{"formula": "In2Ga5P3Sb4", "sg": "Cm", "case": "O substituting for P (next to 4 In), 1 in 9", "xc": "DFT (r2SCAN)", "unit cell dimension a [Å]": 7.288, "lattice constant b [Å]": 4.209, "lattice parameter c [Å]": 24.04, "average bond length at the dopant site (4 nearest neighbors) [Å]": 2.322, "ΔV_atom/V_atom [%]": -1.726}
{"formula": "MgCd3Zn2O6", "sg": "Cm", "case": "neutral Cd_Zn (site 1 of 2), calculated in a cell of 24 atoms", "xc": "RS-DDH", "computed widest DOS gap near the Fermi level EF [eV]": 2.126, "computed energy gap between occupied and unoccupied states [eV]": 2.126}